Task: estimate the r2SCAN+rVV10 result for a (010) slab of Ba3Cu(PF6)8 [Amm2] (remark: perhaps lowered by a distortion).
Answer: surface energy 0.18 J/m²